r2SCAN meta-GGA run on Y3Cu3Sb4 in I-43d, antimony-121 Mössbauer spectra finished: δ(Sb) relative to InSb = 1.21 mm/s, Sb quadrupole interaction eQV_zz = 7.29 mm/s, EFG Vzz (Sb) = -16.6 ×10²¹ V/m², Sb-site field-gradient asymmetry parameter = 0.00
r2SCAN shifted to the HSE06 gap run on La2NSeF in C2/m finished: direct-transition absorption onset at α = 1 × 10⁴ cm⁻¹ = 3.31 eV, calculated onset energy in excess of the band gap Eg = 0.29 eV, direct-transition absorption onset at α = 10 × 10⁴ cm⁻¹ = 3.73 eV, α at 589 nm (direct transitions only) = 0.00 per μm, theoretical maximum power conversion efficiency of a 0.5 μm thick solar cell from direct absorption = 1.9 %
r2SCAN meta-GGA run on TiNiRhAu in Pmmm finished: K0 = 213 GPa
r2SCAN+rVV10 run on Ba2Se in P-3m1 finished: atomic volume = 48.3 Å3/atom
r2SCAN+rVV10 shifted to the HSE06 gap run on Cs3CeAc2Te6 in C2/m finished: long-wavelength index of refraction = 2.17, high-frequency dielectric constant = 4.70, real part of the complex refractive index at 589 nm = 2.27, birefringence Δn at long wavelengths = 0.074, birefringence (λ = 589 nm) = 0.096, direct-transition absorption onset at α = 1 × 10⁴ cm⁻¹ = 3.69 eV
r2SCAN+U+rVV10 run on Cs2SnVBr6 in Fm-3m finished: conduction-band effective mass = 1.10 m_0
r2SCAN meta-GGA run on BaCuIrO5 in P-1 finished: atomic volume = 13.1 Å3/atom
r2SCAN+rVV10 run on Tl(H2S)(SH) in P-1 finished: calculated lowest direct bandgap including spin-orbit interaction = 2.40 eV
r2SCAN+rVV10 run on CsNpBr6 in C2/c finished: me* (13° from [101]) = 3.0 m_0, conduction-band effective mass along b = 3.1 m_0, me* (23° from [10−1]) = 9.1 m_0
r2SCAN meta-GGA run on Sc3Zr3RuBi2 in P-62m finished: n(Sc 3d) per atom summed over filled states = 1.8, normalized first moment of the occupied Sc 3d projected density of states about EF = -1.62 eV, n(Zr 4d) per atom summed over filled states = 3.2, normalized first moment of the occupied Zr 4d projected density of states about EF = -1.57 eV, n(Ru 4d) per atom summed over filled states = 7.5, normalized first moment of the occupied Ru 4d projected density of states about EF = -2.40 eV
r2SCAN meta-GGA run on YNi3Ga4 in P4/mmm finished: C11 = 180 GPa, C12 = 73.1 GPa, C13 = 106 GPa, C33 = 161 GPa, C44 = 45.2 GPa, C66 = 32.7 GPa
r2SCAN meta-GGA run on SrNi4P2 in Cmmm finished: bare conduction-electron plasma energy Ep = 4.03 eV, minimum unscreened ħω_p over polarizations = 3.54 eV, first (lowest) plasmon energy = 15.85 eV, plasmonic figure of merit −ε′/ε″ at 633 nm = 0.23, solar absorptance αs (opaque) = 42 %, visible transmittance T_vis at a film thickness of 10 nm = 33 %